Calculated properties

r2SCAN predicts that cleavage fracture on (101) planes in tetragonal Al$_{3}$V in I4/mmm (D022 structure, cut plane spacing 0.85 Å, both fracture faces Al-terminated) (remark: r2SCAN probably overstates the clean faces' magnetism) has a tensile stress across the cleavage plane when rigidly opened by 0.15 Å of 12.9 GPa, a tensile stress across the cleavage plane when rigidly opened by 0.3 Å of 21.1 GPa, a tensile stress across the cleavage plane when rigidly opened by 0.45 Å of 25.8 GPa, a tensile stress across the cleavage plane when rigidly opened by 0.6 Å of 27.5 GPa, a tensile stress across the cleavage plane when rigidly opened by 0.8 Å of 26.3 GPa and a tensile stress across the cleavage plane when rigidly opened by 1.05 Å of 22.5 GPa.
r2SCAN gives cleavage on the (111) plane of LiF in Fm-3m (cut between atomic planes 1.15 Å apart, with Li outermost on one side and F on the other) a tensile stress across the cleavage plane when rigidly opened by 0.15 Å of 15.4 GPa, a tensile stress across the cleavage plane when rigidly opened by 0.3 Å of 25.8 GPa, a tensile stress across the cleavage plane when rigidly opened by 0.45 Å of 35.6 GPa, a tensile stress across the cleavage plane when rigidly opened by 0.6 Å of 40.4 GPa, a tensile stress across the cleavage plane when rigidly opened by 0.8 Å of 44.6 GPa and a tensile stress across the cleavage plane when rigidly opened by 1.05 Å of 47.5 GPa.